Computed values

elpasolite-type Rb2NaAlF6 was studied in r²SCAN, where its dNN(Al–F) equals 1.82 Å, its dNN(Na–F) equals 2.31 Å and its dNN(Rb–F) equals 2.93 Å.
orthorhombic Gd2HfO5 (gadolinium hafnium oxide) [Cmcm] was studied in r²SCAN, where its dNN(Hf–O) equals 2.02 Å and its dNN(Gd–O) equals 2.22 Å.
Within r²SCAN, rhombohedral Ba3LaInO6 (barium lanthanum indium oxide) [R-3c] is found to have a dNN(In–O) of 2.22 Å, a dNN(La–O) of 2.44 Å and a dNN(Ba–O) of 2.69 Å.
Within r²SCAN+rVV10, rhombohedral SbSiTe3 [R-3] is found to have a nearest-neighbour spacing d(Si–Si) of 2.30 Å, a dNN(Si–Te) of 2.52 Å and a dNN(Sb–Te) of 3.10 Å.
cubic Mg4B6O12S [I-43m] was studied in r²SCAN, where its dNN(B–O) equals 1.48 Å, its dNN(Mg–O) equals 1.96 Å and its dNN(Mg–S) equals 2.40 Å.
Within r²SCAN, BeGaAlSe4 [I-4] is found to have a dNN(Be–Se) of 2.25 Å, a dNN(Al–Se) of 2.40 Å and a dNN(Ga–Se) of 2.42 Å.
Within r²SCAN+rVV10, TiSnO3 [P21/m] is found to have a dNN(Ti–O) of 1.79 Å and a dNN(Sn–O) of 2.10 Å.
orthorhombic Cu2ZnSnTe2Se2 [Fmm2] was studied in r²SCAN+rVV10, where its dNN(Cu–Se) equals 2.42 Å, its dNN(Zn–Se) equals 2.49 Å, its dNN(Cu–Te) equals 2.54 Å and its dNN(Sn–Se) equals 2.62 Å.
Within r²SCAN, MgGe(SO4)3 [R3c] is found to have a dNN(S–O) of 1.44 Å, a dNN(Ge–O) of 1.88 Å and a dNN(Mg–O) of 2.04 Å.
Within r²SCAN, trigonal dimolybdenum carbide (Mo2C) [P-3m1] is found to have a dNN(Mo–C) of 2.11 Å.
tetragonal MgAl2Te4 (magnesium aluminum telluride) [I-4] was studied in r²SCAN+rVV10, where its dNN(Al–Te) equals 2.63 Å and its dNN(Mg–Te) equals 2.80 Å.
hexagonal La4MnOS6 [P63mc] was studied in r²SCAN, where its dNN(La–O) equals 2.37 Å, its dNN(Mn–S) equals 2.50 Å and its dNN(La–S) equals 2.84 Å.